Simulation summary

With vdW-DF2, we obtain for a (010) slab of Tl4SSe (C2/m) (8.7 Å film) an E_vac − E_CBM of 3.81 eV.

With r²SCAN, we obtain for the (11-20) surface of LaScNi2Si2 (P-3m1) (6.2 Å film) a mean distance to the closest neighbouring atom of 2.516 angstrom, a geometric slab thickness excluding atomic radii of 4.306 angstrom and a shortest interatomic contact of 2.305 angstrom.

Calculations on a neutral vacant arsenic site (8-fold site) in RbBe4As3 (P4/mmm) (64-atom cell, from the pure elements) with r2SCAN+D3(BJ)-ATM (remark: doubtful) yield a defect formation energy of 3.23 eV.

Calculations on a 2D sheet of AsP (P2_1/m) (4 layers) with optB86b-vdW yield an E_vac − E_CBM of 4.65 eV.

With HSE, we obtain for a 2D sheet of MnS2 (R-3m) (2 layers) (remark: doubtful) an E_vac − E_CBM of 5.49 eV.

Calculations on an antimony dopant on a tin site in SnGeSe3 (P-31m) (1 in 6) with r2SCAN+rVV10 yield a ΔE_sub of 0.29 eV.

Calculations on a (100) slab of SrMnNiAs2 (I-4m2) (8.0 Å film) with DFT-LDA yield an electronic DOS in a window of about ±0.2 eV centered on the Fermi energy of 0.684 states/eV per atom, a degree of spin polarisation around E_F of -13.62 % and a largest atomic spin magnetic moment of 2.524 μ_B.

Calculations on the (100) surface of La3Si2C2 (I4/mmm) (7.6 Å film) with DFT-LDA yield an electronic DOS in a window of about ±0.2 eV centered on the Fermi energy of 0.761 states/eV per atom.

With GGA-PBEsol, we obtain for MnGaB (Cmmm) a volume per atom of 10.7 Å^3/atom.

Calculations on a (100) slab of Pt3Cu4 (I4/mmm) (4.1 Å film) with BEEF-vdW yield a theoretical E_g of 0.00 eV.

With PET-OMAD-S (machine-learned potential), we obtain for NaBH3 (P-1) a G_VRH of 9.63 GPa, a VRH-averaged elastic modulus E of 25.44 GPa, a Voigt-Reuss-Hill Poisson ratio ν_VRH of 0.320, a longitudinal acoustic velocity (polycrystalline average) of 5.284 km s⁻¹, a transverse elastic wave velocity in the polycrystal of 2.717 km s⁻¹ and a Debye characteristic temperature from elastic data of 429.7 K.

Calculations on the (100) surface of Ga2SbS4 (I4/m) (7.2 Å film) with AM05 (remark: doubtful: it includes the strain energy of another functional's geometry) yield a surface energy per unit area of 0.16 J/m².

With HSE, we obtain for a (001) slab of Ag2SeO4 (Fddd) (15.7 Å film) a theoretical minimum direct band gap of 2.535 eV.

With rev-vdW-DF2, we obtain for a gold dopant on a niobium site in Nb3Te4 (P6_3/m) (1 in 12) (remark: doubtful: it includes the strain energy of another functional's geometry) a ΔE_sub of 1.61 eV.

With r²SCAN, we obtain for the (11-20) surface of InGaO2 (R-3m) (6.0 Å film) a surface energy per unit area of 1.25 J/m².

Calculations on a neutral Pd vacancy (10-fold site) in MgPd5Bi (P4/mmm) (28-atom cell) with r²SCAN yield an electronic DOS in a window of about ±0.4 eV centered on the Fermi energy of 0.437 states/eV per atom.